We ran r2SCAN+rVV10 on amorphous Hf80Y11Ti9 oxide (remark: a learned potential made the glass; this method failed its lab check; its conductivities tend to be low) and found that its Allen-Feldman thermal conductivity (600 K) is 0.996 W/(m K).
We ran r2SCAN+rVV10 on GeSbTeS glass (atomic ratio Ge:Sb:Te:S = 5:13:76:6) (remark: a learned potential made the glass; this method failed its lab check; its conductivities tend to be low) and found that its Allen-Feldman thermal conductivity (600 K) is 0.146 W/(m K).
When Hf–Ti–O glass (20 at.% Hf, 13.3 at.% Ti and 66.7 at.% O) is calculated with r2SCAN+rVV10 (remark: a learned potential made the glass; this method failed its lab check; its conductivities tend to be low), the Allen-Feldman thermal conductivity (600 K) is 1.06 W/(m K).
We ran r2SCAN+rVV10 on Ta–Si–Nb–O glass (15.6 at.% Ta, 9.9 at.% Si, 4.5 at.% Nb and 70 at.% O) (remark: a learned potential made the glass; this method failed its lab check; its conductivities tend to be low) and found that its Allen-Feldman thermal conductivity (100 K) is 0.339 W/(m K), its Allen-Feldman thermal conductivity (150 K) is 0.449 W/(m K), its Allen-Feldman thermal conductivity (200 K) is 0.527 W/(m K), its Allen-Feldman thermal conductivity (250 K) is 0.585 W/(m K), its Allen-Feldman thermal conductivity (400 K) is 0.692 W/(m K) and its Allen-Feldman thermal conductivity (500 K) is 0.731 W/(m K).
We ran r2SCAN+rVV10 on In–W–O glass (30.1 at.% In, 6.2 at.% W and 63.7 at.% O) (remark: a learned potential made the glass; this method failed its lab check; its conductivities tend to be low) and found that its Allen-Feldman thermal conductivity (100 K) is 0.412 W/(m K), its Allen-Feldman thermal conductivity (150 K) is 0.534 W/(m K), its Allen-Feldman thermal conductivity (200 K) is 0.617 W/(m K), its Allen-Feldman thermal conductivity (250 K) is 0.674 W/(m K), its Allen-Feldman thermal conductivity (400 K) is 0.762 W/(m K) and its Allen-Feldman thermal conductivity (500 K) is 0.789 W/(m K).
When SnAsSe glass (atomic ratio Sn:As:Se = 13:16:71) is calculated with r2SCAN+rVV10 (remark: a learned potential made the glass; this method failed its lab check; its conductivities tend to be low), the Allen-Feldman thermal conductivity (600 K) is 0.148 W/(m K).
We ran r2SCAN+rVV10 on Hf–Al–O–N glass (27 at.% Hf, 11.6 at.% Al, 41.8 at.% O and 19.7 at.% N) (remark: a learned potential made the glass; this method failed its lab check; its conductivities tend to be low) and found that its Allen-Feldman thermal conductivity (100 K) is 0.371 W/(m K), its Allen-Feldman thermal conductivity (150 K) is 0.522 W/(m K), its Allen-Feldman thermal conductivity (200 K) is 0.645 W/(m K), its Allen-Feldman thermal conductivity (250 K) is 0.738 W/(m K), its Allen-Feldman thermal conductivity (400 K) is 0.897 W/(m K) and its Allen-Feldman thermal conductivity (500 K) is 0.948 W/(m K).
We ran r2SCAN+rVV10 on Hf–Y–O–N glass (20.5 at.% Hf, 18.1 at.% Y, 47.9 at.% O and 13.5 at.% N) (remark: a learned potential made the glass; this method failed its lab check; its conductivities tend to be low) and found that its Allen-Feldman thermal conductivity (100 K) is 0.427 W/(m K), its Allen-Feldman thermal conductivity (150 K) is 0.578 W/(m K), its Allen-Feldman thermal conductivity (200 K) is 0.687 W/(m K), its Allen-Feldman thermal conductivity (250 K) is 0.764 W/(m K), its Allen-Feldman thermal conductivity (400 K) is 0.882 W/(m K) and its Allen-Feldman thermal conductivity (500 K) is 0.918 W/(m K).
We ran r2SCAN+rVV10 on Ga–In–Sn–Zn–O glass (12.7 at.% Ga, 9.5 at.% In, 9.5 at.% Sn, 7.9 at.% Zn and 60.3 at.% O) (remark: a learned potential made the glass; this method failed its lab check; its conductivities tend to be low) and found that its Allen-Feldman thermal conductivity (100 K) is 0.448 W/(m K), its Allen-Feldman thermal conductivity (150 K) is 0.588 W/(m K), its Allen-Feldman thermal conductivity (200 K) is 0.684 W/(m K), its Allen-Feldman thermal conductivity (250 K) is 0.750 W/(m K), its Allen-Feldman thermal conductivity (400 K) is 0.852 W/(m K) and its Allen-Feldman thermal conductivity (500 K) is 0.883 W/(m K).
When Si–B–P–O glass (16.9 at.% Si, 10.2 at.% B, 6.8 at.% P and 66.1 at.% O) is calculated with r2SCAN+rVV10 (remark: a learned potential made the glass; this method failed its lab check; its conductivities tend to be low), the Allen-Feldman thermal conductivity (100 K) is 0.394 W/(m K), the Allen-Feldman thermal conductivity (150 K) is 0.540 W/(m K), the Allen-Feldman thermal conductivity (200 K) is 0.646 W/(m K), the Allen-Feldman thermal conductivity (250 K) is 0.725 W/(m K), the Allen-Feldman thermal conductivity (400 K) is 0.874 W/(m K) and the Allen-Feldman thermal conductivity (500 K) is 0.932 W/(m K).
We ran r2SCAN+rVV10 on amorphous Zn65Sn35 oxide (remark: a learned potential made the glass; this method failed its lab check; its conductivities tend to be low) and found that its Allen-Feldman thermal conductivity (600 K) is 0.918 W/(m K).
When Hf–La–Y–Ti–O glass (12.7 at.% Hf, 9.1 at.% La, 9.1 at.% Y, 5.5 at.% Ti and 63.6 at.% O) is calculated with r2SCAN+rVV10 (remark: a learned potential made the glass; this method failed its lab check; its conductivities tend to be low), the Allen-Feldman thermal conductivity (600 K) is 0.935 W/(m K).
We ran r2SCAN+rVV10 on GaGeAsSe glass (atomic ratio Ga:Ge:As:Se = 23:21:23:33) (remark: a learned potential made the glass; this method failed its lab check; its conductivities tend to be low) and found that its Allen-Feldman thermal conductivity (100 K) is 0.199 W/(m K), its Allen-Feldman thermal conductivity (150 K) is 0.217 W/(m K), its Allen-Feldman thermal conductivity (200 K) is 0.225 W/(m K), its Allen-Feldman thermal conductivity (250 K) is 0.229 W/(m K), its Allen-Feldman thermal conductivity (400 K) is 0.233 W/(m K) and its Allen-Feldman thermal conductivity (500 K) is 0.234 W/(m K).
When AsSbTeSe glass (atomic ratio As:Sb:Te:Se = 13:10:53:24) is calculated with r2SCAN+rVV10 (remark: a learned potential made the glass; this method failed its lab check; its conductivities tend to be low), the Allen-Feldman thermal conductivity (100 K) is 0.134 W/(m K), the Allen-Feldman thermal conductivity (150 K) is 0.139 W/(m K), the Allen-Feldman thermal conductivity (200 K) is 0.140 W/(m K), the Allen-Feldman thermal conductivity (250 K) is 0.141 W/(m K), the Allen-Feldman thermal conductivity (400 K) is 0.142 W/(m K) and the Allen-Feldman thermal conductivity (500 K) is 0.143 W/(m K).
When amorphous Si51Al49 oxynitride with 31% N is calculated with r2SCAN+rVV10 (remark: a learned potential made the glass; this method failed its lab check; its conductivities tend to be low), the Allen-Feldman thermal conductivity (600 K) is 1.53 W/(m K).
When Si–La–O glass (30.5 at.% Si, 3.4 at.% La and 66.1 at.% O) is calculated with r2SCAN+rVV10 (remark: a learned potential made the glass; the cells have voids; this method failed its lab check; its conductivities tend to be low), the Allen-Feldman thermal conductivity (600 K) is 1.03 W/(m K).
We ran r2SCAN+rVV10 on Al–Zr–Hf–O–N glass (23.6 at.% Al, 10.9 at.% Zr, 7.6 at.% Hf, 29 at.% O and 29 at.% N) (remark: a learned potential made the glass; this method failed its lab check; its conductivities tend to be low) and found that its Allen-Feldman thermal conductivity (600 K) is 1.14 W/(m K).
We ran r2SCAN+rVV10 on In–Ga–Zn–O glass (17.8 at.% In, 16.6 at.% Ga, 7 at.% Zn and 58.6 at.% O) (remark: a learned potential made the glass; this method failed its lab check; its conductivities tend to be low) and found that its Allen-Feldman thermal conductivity (600 K) is 0.859 W/(m K).
We ran r2SCAN+rVV10 on Si–Ca–Al–O glass (14.4 at.% Si, 14 at.% Ca, 11.6 at.% Al and 60.1 at.% O) (remark: a learned potential made the glass; this method failed its lab check; its conductivities tend to be low) and found that its Allen-Feldman thermal conductivity (100 K) is 0.481 W/(m K), its Allen-Feldman thermal conductivity (150 K) is 0.666 W/(m K), its Allen-Feldman thermal conductivity (200 K) is 0.788 W/(m K), its Allen-Feldman thermal conductivity (250 K) is 0.871 W/(m K), its Allen-Feldman thermal conductivity (400 K) is 1.01 W/(m K) and its Allen-Feldman thermal conductivity (500 K) is 1.05 W/(m K).
When Nb–Al–Te–O glass (11.1 at.% Nb, 2.2 at.% Al, 18.5 at.% Te and 68.2 at.% O) is calculated with r2SCAN+rVV10 (remark: a learned potential made the glass; this method failed its lab check; its conductivities tend to be low), the Allen-Feldman thermal conductivity (100 K) is 0.315 W/(m K), the Allen-Feldman thermal conductivity (150 K) is 0.420 W/(m K), the Allen-Feldman thermal conductivity (200 K) is 0.495 W/(m K), the Allen-Feldman thermal conductivity (250 K) is 0.549 W/(m K), the Allen-Feldman thermal conductivity (400 K) is 0.640 W/(m K) and the Allen-Feldman thermal conductivity (500 K) is 0.670 W/(m K).
We ran r2SCAN+rVV10 on Hf–La–Zr–O glass (16.4 at.% Hf, 13.9 at.% La, 5.3 at.% Zr and 64.3 at.% O) (remark: a learned potential made the glass; this method failed its lab check; its conductivities tend to be low) and found that its Allen-Feldman thermal conductivity (600 K) is 0.889 W/(m K).
We ran r2SCAN+rVV10 on C:H glass (80 at.% C and 20 at.% H, ρ = 2.796 g/cm³) (remark: a learned potential made the glass; the glass is under strong stress; this method failed its lab check; its conductivities tend to be low) and found that its Allen-Feldman thermal conductivity (600 K) is 3.05 W/(m K).
We ran r2SCAN+rVV10 on amorphous Hf44Sc44Y12 oxide (remark: a learned potential made the glass; this method failed its lab check; its conductivities tend to be low) and found that its Allen-Feldman thermal conductivity (100 K) is 0.414 W/(m K), its Allen-Feldman thermal conductivity (150 K) is 0.596 W/(m K), its Allen-Feldman thermal conductivity (200 K) is 0.729 W/(m K), its Allen-Feldman thermal conductivity (250 K) is 0.823 W/(m K), its Allen-Feldman thermal conductivity (400 K) is 0.967 W/(m K) and its Allen-Feldman thermal conductivity (500 K) is 1.01 W/(m K).
When Al–Y–O–N glass (23.3 at.% Al, 20.6 at.% Y, 36.4 at.% O and 19.6 at.% N) is calculated with r2SCAN+rVV10 (remark: a learned potential made the glass; this method failed its lab check; its conductivities tend to be low), the Allen-Feldman thermal conductivity (100 K) is 0.429 W/(m K), the Allen-Feldman thermal conductivity (150 K) is 0.615 W/(m K), the Allen-Feldman thermal conductivity (200 K) is 0.752 W/(m K), the Allen-Feldman thermal conductivity (250 K) is 0.850 W/(m K), the Allen-Feldman thermal conductivity (400 K) is 1.01 W/(m K) and the Allen-Feldman thermal conductivity (500 K) is 1.06 W/(m K).